Crystal; Space group; Case; Functional; Remark; Result
dissociation of TiCl3(NH2)⁻ into TiCl2(NH2) and Cl⁻ in the gas phase; -; -; ωB97M-V//ωB97X-D3(BJ); "not checked against measurements; unsure, as CCSD(T) disagrees"; dissociation energy at 0 K 2.66 eV
inward diffusion of H at the Ru(0001) surface; -; the most weakly bound atom of an adsorbed layer of 10.5 H atoms/nm² (6 per cell), with the others left on the surface, from its most stable site on the surface to that up to 2.15 Å deep; rev-vdW-DF2; "not checked against measurements; metastable, as a structure with another adatom moved lies lower; rough, as the saddle is mainly a motion of other atoms; the saddle leads to a state with another adatom moved"; "zero-point correction to the barrier -0.03 eV; rate prefactor (300 °C) 9.4e+12 s⁻¹"
a-HfO2 on monolayer MoS2; -; "O atom (bonded to 4 Hf at 2.09 to 2.43 Å; 2.6 Å from the defect's centre; 3.0 Å into the amorphous HfO2 from the interface) at an O dangling bond (backed by two Hf) (charge -1; 1.2 Å into the amorphous HfO2 from the interface) in a stack"; PBEsol ΔSCF on HSE06+D3(BJ) geometries; "atoms' shifts narrowly missed their lab check; one small model of the interface"; "core-level O 1s binding-energy shift (relative to the same atom without the defect) -0.39 eV; initial-state part of the O 1s shift (relative to the same atom without the defect) -0.41 eV; final-state (screening) part of the O 1s shift (relative to the same atom without the defect) 0.02 eV"
free-standing (101) slab of polar orthorhombic (Pca21) Hf0.5Zr0.5O2 with 8 cation layers; -; polarization along the c axis, alternating Hf/Zr layers, per 37 Å² surface cell: 2 adsorbed H2O per side, 1 H⁺ moved from the positive to the negative side; r2SCAN+rVV10; not checked against measurements; "mean bond length in cation layer 7 (counted from the polarization's positive face) 2.142 Å; mean bond length in cation layer 8 (counted from the polarization's positive face) 2.124 Å"
bare (111)-oriented copper surface; -; ordered monolayer of the phosphonic acid C4H11O3P (R-PO(OH)2 → RPO3* + H2, R = butyl), grafting density 3.64 molecules/nm², 1 per simulation cell; rev-vdW-DF2; -; "number of gauche bonds in the tails 0 per cell; mean number of bonds to the surface 5 per molecule; mean bond length from the molecule's O to the surface's Cu 2.09 Å"
Cu2O(100) surface bearing 5.6 bridging OH groups per nm², representing the native oxide of copper; -; reaction O-H* + MoOF4 → O-MoOF3* + HF, at a gas pressure of 10 Pa, in a 1.43 nm² simulation cell; transition-state theory on rev-vdW-DF2//r2SCAN+rVV10; "this method missed its lab check on sticking probabilities; a lower path may exist"; "log10 of the reverse rate constant in s⁻¹ (250 °C) 9.1; log10 of the reaction probability per collision (250 °C) -0.1"
gaseous AlMe2(SMe)⁺; -; doublet, cation of: (methanethiolato)dimethylaluminium; ωB97X-D3(BJ); -; zero-point energy 2.993 eV
clean (-111) surface of monoclinic HfO2; -; ordered monolayer of the phosphonic acid C6H6F9O3P (R-PO(OH)2 → RPO3H* + H*, R = 1H,1H,2H,2H-perfluorohexyl, H* on a surface anion); r2SCAN+rVV10 on rev-vdW-DF2 geometries; "this kind of calculation missed its lab check; at one density or more, protons moved, so the layer isn't quite the equation's product"; packing density with the lowest energy per molecule (out of 2.29 and 3.44) 2.29 molecules/nm²
Ru_i in amorphous Hf2Si2O5N2; -; defect charge +1, E_F at mid-gap, mean over cells (lowest-energy site in each); DD-PBE0 on r2SCAN geometries; "not checked against measurements; a learned potential made the glass"; solution energy (against a free Ru atom) -3.07 eV
wurtzite AlN with a nitrogen vacancy at a 180° domain wall on the (11-20) plane; -; armchair polarity inversion boundary, +3 charge state, one defect for every 107 Å² of boundary; r2SCAN+rVV10; "not checked against measurements; uncorrected for its images' field, which can attract the wall"; "binding energy to the wall (positive if they attract) 0.312 eV; size of its energy difference between the two domains 0.000 eV"
β-Si3N4(0001) (OH: 6.0 nm⁻², NH: 6.0 nm⁻²); -; etch step (*N)2(*NH)Si(OH) + H2O(g) → (*N)2Si(OH)2···*NH2 (H2O adding across the Si-N back bond (to *NH), with a neighbouring group of the surface as the proton's relay), simulation cell of 1.50 nm²; HSE06-D3(BJ)//r2SCAN+rVV10 with a CCSD(T) cluster correction; "not checked against measurements; the surface is metastable, as it has a lower form"; "adsorption energy before reaction (negative if bound) -0.55 eV; reaction energy (from the separated reactants to the product) 1.03 eV"
gas-phase dissociative electron attachment e⁻ + Sc(vinyl)Cl2 → Sc(vinyl)Cl + Cl⁻; -; -; CCSD(T)//ωB97X-D3(BJ); not checked against measurements; thermochemical threshold energy at 0 K 1.85 eV
tantalum; Im-3m, No. 229; free-standing 3.04 nm thick (110) film, 13 monolayers; PBEsol on rescaled r2SCAN geometries; not checked against measurements; "excess energy over the bulk crystal (0 K) 0.189 eV/atom; excess energy per nominal surface area (0 K) 2.59 J/m²"
Pca2₁ Hf0.5Zr0.5O2 with 3.12% Ba on cation sites, compensated by vacancies on 1.56% of O sites; -; (001) film, -3% biaxial strain, one Zr16Hf15BaO63 SQS; r2SCAN+rVV10; -; "effective coordination number of O 3.3; mean bond length of O 2.112 Å"
reaction Ir(EtCp)(cod)* → Ir(cyclo[CCH2CH2CHCHCH2CH2CH])(EtCp)* + H* on Ir(111) precovered with 5.0 O per nm²; -; 1.61 nm² cell, cod: 1,5-cyclooctadiene; r2SCAN+rVV10//rev-vdW-DF2; "the same calculation in rev-vdW-DF2 missed its lab check on clean surfaces' barriers; the barrier may be too high, as the path starts above the reactants' lowest state"; "activation barrier from the adsorbed reactant 0.83 eV; energy of the transition state less that on the clean surface, both relative to the gas 0.23 eV"
reaction cyclo[CCHCHCHCHCH]* → cyclo[CCCHCHCHCH]* + H* on Si-terminated TiSi(210) (axes b < c < a); -; -; harmonic transition-state theory on RPBE//rev-vdW-DF2; -; "log10 of the forward rate constant in s⁻¹ (200 °C) 4.6; log10 of the forward rate constant in s⁻¹ (300 °C) 6.1; log10 of the forward rate constant in s⁻¹ (400 °C) 7.2; log10 of the backward rate constant in s⁻¹ (300 °C, per site at unit coverages) 8.9"